First-principles data

Q: What does r2SCAN meta-GGA give for AgAl (Cmcm)?
A: The density is 6.704 g/cm^3, the average nearest-neighbor distance ⟨d_NN⟩ is 2.625 Å, the a-axis lattice constant is 2.958 Å, the b-axis lattice constant is 10.46 Å, the length of lattice vector c is 4.317 Å and the average of the 7 shortest interatomic distances from the Al site is 2.798 Å.

Q: What does DFT (PBEsol) give for AgGa₂Zn₅ (I4/mmm)?
A: The density is 7.853 g/cm^3, the average nearest-neighbor distance ⟨d_NN⟩ is 2.776 Å, the a-axis lattice constant is 5.551 Å, the length of lattice vector c is 7.880 Å and the average of the 12 shortest interatomic distances from the Zn site is 2.779 Å.

Task: estimate the HSE06 hybrid DFT result for SrCl₂ (Pnma).
Answer: density 2.866 g/cm^3, average nearest-neighbor distance ⟨d_NN⟩ 2.940 Å, a-axis lattice constant 10.74 Å, b-axis lattice constant 4.625 Å, length of lattice vector c 7.400 Å and average distance d_avg from Cl to the 3 nearest atoms 2.965 Å
Measurements on SrCl2 (Fm-3m) find a density of 3.05 g/cm³ (288 to 298 K).

Q: What does r2SCAN meta-GGA give for Cs₂LiAg₃Cl₄I₂ (P1)?
A: The density is 4.148 g/cm^3, the average nearest-neighbor distance ⟨d_NN⟩ is 2.703 Å, the a-axis lattice constant is 5.939 Å, the b-axis lattice constant is 7.759 Å, the length of lattice vector c is 9.074 Å and the average distance d_avg from Li to the 2 nearest atoms is 2.271 Å.

Q: What does DFT (PBEsol) give for Cd₂Sn₂SeTe₃ (R3m)?
A: The density is 6.927 g/cm^3, the average nearest-neighbor distance ⟨d_NN⟩ is 2.994 Å, the a-axis lattice constant is 4.292 Å, the length of lattice vector c is 41.66 Å and the average of the 6 shortest interatomic distances from the Cd site is 2.975 Å.

Q: What does r2SCAN meta-GGA give for BaP₂ (I4₁/amd)?
A: The density is 4.394 g/cm^3, the average nearest-neighbor distance ⟨d_NN⟩ is 2.630 Å, the a-axis lattice constant is 4.008 Å, the length of lattice vector c is 18.75 Å and the average first-shell bond length around the P site is 2.262 Å.

Q: What does r2SCAN meta-GGA give for GaAuBi2 (R3m)?
A: The density is 8.854 g/cm^3, the average nearest-neighbor distance ⟨d_NN⟩ is 2.746 Å, the a-axis lattice constant is 4.413 Å, the length of lattice vector c is 22.84 Å and the average of the 4 shortest interatomic distances from the Au site is 2.780 Å.

Task: estimate the r2SCAN meta-GGA result for HfPdAgCd (F4̄3m).
Answer: density 11.69 g/cm^3, average nearest-neighbor distance ⟨d_NN⟩ 2.857 Å, a-axis lattice constant 6.597 Å and average of the 8 shortest interatomic distances from the Cd site 2.857 Å

Task: estimate the r2SCAN meta-GGA result for CsRbH₂S₂ (Pm).
Answer: density 2.709 g/cm^3, average nearest-neighbor distance ⟨d_NN⟩ 1.949 Å, a-axis lattice constant 4.745 Å, b-axis lattice constant 5.281 Å, length of lattice vector c 7.108 Å and interaxial angle β in the conventional cell 101.7 deg

Task: estimate the r2SCAN meta-GGA result for Cu₃In₂Ge (P6/mmm).
Answer: density 7.774 g/cm^3, average nearest-neighbor distance ⟨d_NN⟩ 2.624 Å, a-axis lattice constant 5.129 Å, length of lattice vector c 4.620 Å and average of the 10 shortest interatomic distances from the Cu site 2.636 Å

Task: estimate the r2SCAN meta-GGA result for Rb4NaH5 (R-3m).
Answer: density 2.542 g/cm^3, average nearest-neighbor distance ⟨d_NN⟩ 2.867 Å, a-axis lattice constant 4.064 Å, length of lattice vector c 50.68 Å and average of the 6 shortest interatomic distances from the Na site 2.686 Å

Q: What does r2SCAN meta-GGA give for AuYO₂ (P6₃/mmc)?
A: The density is 9.190 g/cm^3, the average nearest-neighbor distance ⟨d_NN⟩ is 2.361 Å, the a-axis lattice constant is 3.492 Å, the length of lattice vector c is 10.88 Å and the average of the 6 shortest interatomic distances from the Au site is 2.613 Å.